Computed values

compound, symmetry, case, theory, remark, result
"In-Ga-Zn oxide (amorphous, 2:1:1 metal atomic ratio)", -, "O atom (neighbours Ga at 2.03 Å (which has 5 O), In at 2.03 Å (4 O), In at 2.14 Å (5 O), In at 2.39 Å (7 O); 2.75 Å from the defect) at an O vacancy (charge +2; the missing O was bonded to 3 In and 1 Zn; nearest metals In at 2.4 Å, Zn at 2.5 Å, In at 2.6 Å, In at 2.6 Å and In at 3.4 Å)", HSE06 ΔSCF on r2SCAN geometries, "not checked against measurements; a learned potential made the glass; without the cell's charged background, about 0.2 eV higher per unit of positive charge", core-level O 1s binding-energy shift (relative to its element's mean in the defect-free film) 0.43 eV
alpha-Al2O3, R-3c, "Bi on Al's site, charge 0, atom: O with 3 Al at 1.80 to 1.93 Å, 1 Bi at 2.15 Å and 1 O at 2.30 Å, 2.1 Å from the defect", r2SCAN ΔSCF, such values missed their lab check, core-level O 1s binding-energy shift (relative to the perfect crystal) -0.61 eV; initial-state part of the O 1s shift (relative to the perfect crystal) -0.27 eV; final-state (screening) part of the O 1s shift (relative to the perfect crystal) -0.34 eV
clean MgO(100) surface, -, "O atom (bonded to H and C) of intact adsorbed acetic acid, θ = 0.71 nm⁻²", HSE06 ΔSCF on r2SCAN+rVV10 geometries, "not checked against measurements; at best metastable, as a reacted form is lower; less sure, as electrons probably drifted into a level that the hole pulls down", core-level O 1s binding-energy shift (relative to O bonded to H and C in gaseous AcOH) -0.05 eV
amorphous Ga-Zn oxide (Ga:Zn = 1:1), -, "O atom (of a hydroxyl; neighbours Ga at 1.90 Å (which has 3 O), Zn at 1.96 Å (4 O); H at 1.008 Å; 1.01 Å from the defect) at interstitial H (charge -1; as a hydroxyl; nearest metals Ga at 2.2 Å, Ga at 2.4 Å, Zn at 2.4 Å, Zn at 2.6 Å and Zn at 2.7 Å)", LAK ΔSCF on r2SCAN geometries, "a learned potential made the glass; metals trap two of the electrons, and in HSE06 such forms are almost never as stable as charge +1; includes a lasting rearrangement of the glass; without the cell's charged background, about 0.2 eV higher per unit of positive charge", core-level O 1s binding-energy shift (relative to its element's mean in the defect-free film) 0.48 eV
(-111)-oriented monoclinic HfO2 after surface hydroxylation (2.3 × 10¹⁴ terminal and 2.3 × 10¹⁴ bridging OH groups/cm²), -, "O atom (bonded to H and C; donating an H bond to O) of intact adsorbed EtCOOH, θ = 0.76 nm⁻²", HSE06 ΔSCF on r2SCAN+rVV10 geometries, "not checked against measurements; at best metastable, as a reacted form is lower", core-level O 1s binding-energy shift (relative to O bonded to H and C in gaseous EtCOOH) -1.83 eV
"Ru(0001)-p(2×2)-O (θ = 1/4, hcp sites)", -, "O atom (bonded to C, and to Ru of the surface; one of 3 alike) of intact adsorbed tricarbonyl(1,3-cyclohexadiene)ruthenium, θ = 0.99 nm⁻²", RPBE ΔSCF on r2SCAN+rVV10 geometries, not checked against measurements, "core-level O 1s binding-energy shift (relative to O bonded to C in gaseous Ru(chd)(CO)3, after adding the adsorbate-free surface's work function) -2.89 eV"
amorphous InGaZnO4 (cooled at 3 K/ps), -, "O atom (neighbours Ga at 1.84 Å (which has 4 O), Ga at 1.97 Å (5 O), In at 2.15 Å (6 O)), defect-free, quenched sample 8", LAK ΔSCF on r2SCAN geometries, not checked against measurements; a learned potential made the glass, core-level O 1s binding-energy shift (relative to its element's mean in the defect-free film) -0.46 eV
clean CoSi2(111) surface with Si–Co–Si trilayer termination, -, "O atom (bonded to H and C) of intact adsorbed HCOOH, θ = 0.91 nm⁻²", PBEsol ΔSCF on r2SCAN+rVV10 geometries, "not checked against measurements; at best metastable, as a reacted form is lower", "core-level O 1s binding-energy shift (relative to O bonded to H and C in gaseous HCOOH, after adding the adsorbate-free surface's work function) -2.24 eV"
Al2O3 on InGaZnO4 (both amorphous), -, "O atom (bonded to 1 Al at 1.80 Å, 1 Ga at 1.83 Å and 1 In at 2.14 Å; 2.6 Å from the defect's centre; 0.4 Å into the amorphous Al2O3 from the interface) at an O vacancy with added F (charge +1; 2.3 Å into the amorphous Al2O3 from the interface) in a stack", PBEsol ΔSCF on HSE06 geometries, atoms' shifts narrowly missed their lab check; one small model of the interface, core-level O 1s binding-energy shift (relative to the same atom without the defect) 0.41 eV; initial-state part of the O 1s shift (relative to the same atom without the defect) 0.45 eV; final-state (screening) part of the O 1s shift (relative to the same atom without the defect) -0.04 eV
"In-Ga-Zn oxide (amorphous, 3:1:2 metal atomic ratio)", -, "O atom (of a hydroxyl; neighbours In at 2.17 Å (which has 6 O), In at 2.27 Å (5 O); H at 0.966 Å; 0.97 Å from the defect) at an O vacancy holding two H (charge +2; as one H on metal and a hydroxyl; the missing O was bonded to 2 In and 1 Ga; nearest metals Ga at 1.8 Å, In at 2.2 Å, In at 2.4 Å, Ga at 3.4 Å and Zn at 3.5 Å)", HSE06 ΔSCF on r2SCAN geometries, "a learned potential made the glass; without the cell's charged background, about 0.2 eV higher per unit of positive charge", core-level O 1s binding-energy shift (relative to its element's mean in the defect-free film) 1.27 eV
SiO2/Si0.75Ge0.25(001) system with the in-plane lattice parameter fixed to that of Si, -, O atom (bonded to 2 Si at 1.62 to 1.64 Å with an angle of 133°; 3.4 Å from the defect's centre; 3.0 Å into the amorphous SiO2 from the interface) at an O vacancy (charge 0; 0.7 Å into the amorphous SiO2 from the interface) in a stack, PBEsol ΔSCF on HSE06 geometries, atoms' shifts narrowly missed their lab check; one small model of the interface; the alloy is an ordered stand-in, core-level O 1s binding-energy shift (relative to the mean line inside the amorphous SiO2 without the defect) -0.19 eV; initial-state part of the O 1s shift (relative to the mean line inside the amorphous SiO2 without the defect) 0.03 eV; final-state (screening) part of the O 1s shift (relative to the mean line inside the amorphous SiO2 without the defect) -0.22 eV
TiN(001)–amorphous HfO2–TiN(001) junction with O added at an areal density of 5.2 nm⁻², -, O atom (bonded to 1 Ti at 1.89 Å and 2 Hf at 2.06 to 2.26 Å; 1.9 Å into the amorphous HfO2 from the electrode's outer plane) in a stack, PBEsol ΔSCF on r2SCAN geometries, "atoms' shifts narrowly missed their lab check; one small model of the interface; the stack has a lower, rebuilt form; the shift's zero is unsure by a few tenths of an eV", core-level O 1s binding-energy shift (relative to the mean line 3 to 5.5 Å from the metal in the amorphous HfO2) 0.00 eV; initial-state part of the O 1s shift (relative to the mean line 3 to 5.5 Å from the metal in the amorphous HfO2) 0.51 eV; final-state (screening) part of the O 1s shift (relative to the mean line 3 to 5.5 Å from the metal in the amorphous HfO2) -0.51 eV
HfO2/SiO2 (La-doped) on Si(001), -, O atom (bonded to 1 Si at 1.61 Å and 2 Hf at 2.10 to 2.55 Å; 1.0 Å into the amorphous HfO2 from the SiO2/HfO2 interface nearest the channel's upper face) in a stack, r2SCAN ΔSCF on HSE06 geometries, atoms' shifts narrowly missed their lab check; one small model of the interface; includes this model's interface dipole, core-level O 1s binding-energy shift (relative to the mean line inside the amorphous SiO2 on the channel's upper face) -1.09 eV
SiO2/Si(001) stack, -, O atom (bonded to 1 B at 1.37 Å and 1 Si at 1.65 Å with an angle of 131°; bonded to the added B; 2.0 Å into the amorphous SiO2 from the interface) at a Si dangling bond (backed by three O) with B in place of the Si (charge 0; 3.3 Å into the amorphous SiO2 from the interface) in a stack, r2SCAN ΔSCF on HSE06 geometries, atoms' shifts narrowly missed their lab check; one small model of the interface, core-level O 1s binding-energy shift (relative to the mean line inside the amorphous SiO2 without the defect) -0.34 eV
"In-Ga-Zn oxide (amorphous, 2:1:2 metal atomic ratio)", -, "O atom (neighbours Zn at 1.88 Å (which has 3 O), Zn at 1.94 Å (4 O), In at 2.03 Å (6 O); 3.02 Å from the defect) at an O vacancy (charge 0; the missing O was bonded to 1 In and 3 Zn; nearest metals Zn at 1.5 Å, Zn at 1.6 Å, In at 2.0 Å, Zn at 3.1 Å and Ga at 3.6 Å)", LAK ΔSCF on r2SCAN geometries, not checked against measurements; a learned potential made the glass, core-level O 1s binding-energy shift (relative to its element's mean in the defect-free film) -0.52 eV
4H-carborundum, P6_3mc, "nearest-neighbor O_{C}–P_{C} pair, 4H polytype, charge +1, on the C site with 4 Si at 1.89 Å, atom: O with 2 Si at 1.68 to 1.69 Å, part of the defect", r2SCAN ΔSCF, such values missed their lab check, core-level O 1s binding-energy shift (relative to O on C's site at charge +2) -2.28 eV; initial-state part of the O 1s shift (relative to O on C's site at charge +2) -2.80 eV; final-state (screening) part of the O 1s shift (relative to O on C's site at charge +2) 0.52 eV